Formula & Case & Theory & Closest F-W approach [Å] & F solute Bader net charge [e] & GB expansion along the plane normal, referenced to the clean GB [Å] \\
\hline
F at the Σ9 (114)[1-10] symmetric tilt grain boundary in bcc W & interstitial, 1.17 solute atoms per nm² & r2SCAN & 2.15 & -0.82 & 0.06 \\